Formula & System & Functional & Remark & E$_{TS}$(covered) − E$_{TS}$(clean), both relative to the gas phase [eV] \\
\hline
cleavage of HCHO* into CH$_2$* and O* on the (0001) face of ruthenium predosed with 1.9 chd per square nanometre & 1.59 nm² cell, chd: 1,3-cyclohexadiene & RPBE//rev-vdW-DF2 & the clean surface's cell may differ in width & 0.18 \\
splitting of Si$_3$H$_8$* into SiH$_3$SiH$_2$* and SiH$_3$* on the silicon-terminated (110) face of Mo$_3$Si already carrying 8.9 adsorbed chlorine atoms per square nanometer & periodic surface cell of 1.35 square nanometres & RPBE//rev-vdW-DF2 & the layer rearranges into a higher form than its reference, and a lower one may exist; DFT didn't follow the whole path; it binds differently on the clean surface & 4.70 \\
reaction Ni(acac)2* → Ni(acac)* + acac* on Al/Ni-terminated NiAl(110) precovered with 4.9 C2H5 per nm² & 1.64 nm² cell, acac: acetylacetonate & r2SCAN+rVV10//rev-vdW-DF2 & the same calculation in rev-vdW-DF2 missed its lab check on clean surfaces' barriers; the layer rearranges into a higher form than its reference, and a lower one may exist; getting through the layer probably has a higher barrier; DFT didn't follow the whole path; it binds differently on the clean surface; the clean surface's value is doubtful; the top lies below the separated reactants or products & 1.07 \\
H-H bond scission in adsorbed H$_2$ to give 2 H* on Ir(211) precovered by 14.6 F nm⁻² & periodic surface cell of 1.09 square nanometres & rev-vdW-DF2 & this method missed its lab check on clean surfaces' barriers; the layer has a lower arrangement that the search missed; the layer rearranges into a higher form than its reference, and a lower one may exist; getting through the layer probably has a higher barrier; the clean surface's value is doubtful; it binds differently on the clean surface & 0.07 \\